Simulation summary

Formula	Symmetry	Case	Functional	Donor CTL below the CB minimum [eV]	E_A − E_V [eV]	Ionization energy of the deepest defect level, measured from the nearer band edge [eV]
cuprite Cu2O	-	B dopant on an O site (B_O)	r2SCAN, against HSE06's band edges	1.00	1.42	1.00
Ca2AgTaO6	P21/m	Mg on Ag's site	r2SCAN, against HSE06's band edges	0.83	0.89	0.83